formula, space group, case, theory, remark, result
TaNbTc₂, -, "(110) film, ca. 9 Å thick, outermost tantalum exchanged for titanium", DFT (PBE), -, average DOS within approximately ±0.2 eV of the Fermi level 0.862 states/eV per atom
trigonal HfSbCl, No. 156, "sheet, 2 ML", PBE+D3(BJ), -, average DOS within approximately ±0.2 eV of the Fermi level 0.546 states/eV per atom
B2 NiAl, Pm-3m, -, DFT (PBEsol), -, average DOS within approximately ±0.2 eV of the Fermi level 0.406 states/eV per atom; Fermi velocity averaged over the Fermi surface 7.475 10⁵ m/s
(110)-oriented tetragonal BeFeNi₂ surface, No. 123, 7.2 Å thick, DFT (PBE), -, average DOS within approximately ±0.2 eV of the Fermi level 0.776 states/eV per atom; spin polarization near E_F -43.99 %; highest spin magnetic moment among all atomic sites 2.969 Bohr magnetons
Rh2Cu3Al5, Cm, "(010) surface, 6.1 Å film", r2SCAN meta-GGA, -, average DOS within approximately ±0.2 eV of the Fermi level 0.429 states/eV per atom
(110)-oriented CsCl-type HfCo surface, -, 11.0 Å thick, DFT (PBEsol), not the ground state; doubtful, average DOS within approximately ±0.2 eV of the Fermi level 0.793 states/eV per atom; spin polarization near E_F 4.31 %; highest spin magnetic moment among all atomic sites 0.279 Bohr magnetons
(100)-oriented tetragonal FeNiB₂ surface, No. 119, 4.4 Å thick, DFT (PBE), -, average DOS within approximately ±0.2 eV of the Fermi level 0.603 states/eV per atom; spin polarization near E_F -33.70 %; highest spin magnetic moment among all atomic sites 1.966 Bohr magnetons
(001)-oriented rutile vanadium dioxide surface, No. 136, 5.6 Å thick, DFT (PBEsol), -, average DOS within approximately ±0.2 eV of the Fermi level 0.499 states/eV per atom; spin polarization near E_F 93.37 %; highest spin magnetic moment among all atomic sites 1.097 Bohr magnetons
(11-20)-oriented WC-type molybdenum phosphide surface, -, 9.6 Å thick, PW91, -, average DOS within approximately ±0.2 eV of the Fermi level 0.895 states/eV per atom
SnGe, Fmmm, "(100) surface, 8.2 Å film", DFT-LDA, doubtful, average DOS within approximately ±0.2 eV of the Fermi level 0.510 states/eV per atom
(0001)-oriented hcp ruthenium surface, No. 194, 17.0 Å thick, WC, -, average DOS within approximately ±0.2 eV of the Fermi level 0.960 states/eV per atom
hexagonal TiSSe, No. 186, "sheet, 2 ML", vdW-DF2, -, average DOS within approximately ±0.2 eV of the Fermi level 0.235 states/eV per atom